{"compound": "reaction W((CH3)3CN)2(N(CH3)2)2(g) + 2 SiH3CH3(g) → WSi2(s) + 2 CH3C(CH2)CH3(g) + 2 CH3NCH2(g) + 2 HCN(g) + 7 H2(g)", "method": "optB88-vdW//rev-vdW-DF2", "remark": "this method missed its lab check, putting depositions too far uphill", "electronic reaction energy [eV]": 7.73, "reaction free energy with each gas at 1 bar (200 °C) [eV]": 0.05, "reaction free energy with each gas at 1 bar (300 °C) [eV]": -1.28, "reaction free energy with each gas at 1 bar (400 °C) [eV]": -2.63}
{"compound": "reaction RhCp(CO)2(g) → Rh(s) + 19/4 C(s) + CO2(g) + 5/4 CH4(g)", "method": "rev-vdW-DF2", "remark": "this method missed its lab check, putting depositions too far uphill", "electronic reaction energy [eV]": -3.49, "reaction free energy with each gas at 1 bar (200 °C) [eV]": -3.92, "reaction free energy with each gas at 1 bar (300 °C) [eV]": -4.01, "reaction free energy with each gas at 1 bar (400 °C) [eV]": -4.08}
{"compound": "the reaction 2 Co(CO)3(NO)(g) + 1/2 Si2Cl6(g) + 13/2 H2(g) → Co2Si(s) + 6 CO(g) + 3 HCl(g) + 2 NH3(g) + 2 H2O(g)", "method": "RPBE//rev-vdW-DF2", "remark": "this method missed its lab check, putting depositions too far uphill", "electronic reaction energy [eV]": -0.33, "reaction free energy with each gas at 1 bar (200 °C) [eV]": -2.80, "reaction free energy with each gas at 1 bar (300 °C) [eV]": -3.43, "reaction free energy with each gas at 1 bar (400 °C) [eV]": -4.03}
{"compound": "reaction 3 Al(CH3CH(CH2)CH3)3(g) + Cu(P(CH3)3)(acac)(g) → CuAl2(s) + Al(CH3CH(CH2)CH3)2(acac)(g) + 7 CH3C(CH2)CH3(g) + P(CH3)3(g) + 7/2 H2(g)", "system": "acac: acetylacetonate", "method": "RPBE//rev-vdW-DF2", "remark": "this method missed its lab check, putting depositions too far uphill", "electronic reaction energy [eV]": 0.84, "reaction free energy with each gas at 1 bar (200 °C) [eV]": -5.95, "reaction free energy with each gas at 1 bar (300 °C) [eV]": -7.15, "reaction free energy with each gas at 1 bar (400 °C) [eV]": -8.36}